Simulation summary

Compound & Case & Functional & Remark & Zn 1s BE shift (initial state only) vs. mean Zn BE of the defect-free film [eV] & Initial-state Zn 1s core-level shift (CLS) from the same atom's binding energy in the pristine structure [eV] \\
\hline
amorphous In-Ga-Zn-O (In:Ga:Zn = 5:1:3) & Zn atom (bonded to 4 O; 3.95 Å from the defect) at interstitial H (charge -1; as H on metal; nearest metals In at 1.8 Å, Zn at 1.9 Å, In at 2.3 Å, Ga at 2.5 Å and Zn at 3.4 Å) & DFT (r2SCAN) & not checked against measurements; a learned potential made the glass; usually not the lowest form at this charge; without the cell's charged background, about 0.2 eV higher per unit of positive charge; with the core hole its sign may differ & 0.10 & -0.09 \\